Simulation summary

| Formula | Symmetry | Case | Theory | Adsorption energy of CO calculated with this run's functional [eV] |
|---|---|---|---|---|
| orthorhombic holmium scandium chloride (HoScCl6) | F222 | (110)-oriented surface | r2SCAN+rVV10 | -0.70 |
| Cu3I2Cl | Pnma | (001) surface | r2SCAN+rVV10 | -0.75 |
| monoclinic sodium erbium chloride (NaErCl4) | P2/c | (001)-oriented surface | r2SCAN+rVV10 | -0.68 |
| triclinic sodium holmium chloride (NaHoCl4) | P-1 | (010)-oriented surface | r2SCAN+rVV10 | -0.36 |